Simulation summary

- LiZn2GaO4 (Pmn21): r²SCAN self-trapping energy for holes 0.03 eV, STH level depth 0.76 eV
- K2(NO2)(NO3) (P1): r²SCAN self-trapping energy for holes 1.48 eV, STH level depth 2.99 eV